Formula  Space group  Theory  Real dielectric function ε1(633 nm)  Imaginary part of the dielectric function at 633 nm
ZnPd6Sb  P4/mmm  DFT-r2SCAN  -10  32